First-principles data

Co$_{4}$GaAl$_{2}$Sn (space group Pmmm, no. 47) by PET-OMat-S (machine-learned potential) → E$_{f}$ -0.29 eV/atom
Bi$_{2}$O$_{2}$S (bismuth oxysulphide) (space group Pnnm, no. 58), +0.5% strain applied along the [001] axis by GGA-PBEsol → mean atomic volume 17.4 Å³/atom
BaBiO$_{2}$I (space group I4mm, no. 107), strained +2.25% in shear between [100] and [001] by r²SCAN (remark: without LO-TO splitting) → top zone-centre optical mode 400 cm⁻¹
RuAl2 (space group Fddd), -2% biaxial strain in the (001) plane by r²SCAN → lowest optical phonon frequency at Γ (imaginary shown as negative) 137.5 cm⁻¹
CdTa2O6 (space group C2/m) by GGA-PBEsol → E$_{f}$ -2.51 eV/atom
Pb$_{6}$CdSe$_{7}$ (space group I4/mmm, no. 139), (110) biaxial strain, ε = +0.5% by GFN1-xTB (tight binding) → strain energy 0.913 meV atom⁻¹, average in-plane stress (tensile positive) 1.062 GPa
Mg$_{6}$ZnAl (space group Pm$\bar{3}$, no. 200) by PET-OMAD-S (machine-learned potential) → bulk modulus B$_{0}$ 42 GPa
Cd4MgSe5 (space group R-3m) by SevenNet-l3i5 (machine-learned potential) → elastic stiffness coefficient c$_{44}$ 26.99 GPa, Poisson's ratio (Hill) 0.312, longitudinal sound speed in the polycrystalline material 4.029 km s⁻¹, polycrystalline transverse sound velocity 2.107 km s⁻¹, Debye temperature Θ$_{D}$ from the average sound velocity 245.9 K
Mn2FeAl (space group P4/mmm) by HISS (remark: doubtful: it relaxed to a cell whose proportions differ from the given one's by over 8%) → lowest optical phonon frequency at Γ (imaginary shown as negative) 175.6 cm⁻¹
VWIrAu (space group Pmmm, no. 47) by r²SCAN → density 17.47 g/cc, mean distance to the closest neighbouring atom 2.707 Å, lattice constant a 3.778 Å, b-axis lattice constant 3.879 Å, c lattice constant 4.046 Å, average of the 12 shortest interatomic distances from the Au site 2.759 Å
Sc3PdC (space group I4/mcm) by GGA-PBEsol → mean atomic volume 17.1 Å³/atom
NbRuCo$_{2}$ (space group P4/mmm, no. 123) by PET-OMat-S (machine-learned potential) → lowest optical phonon frequency at Γ (imaginary shown as negative) 153.7 cm⁻¹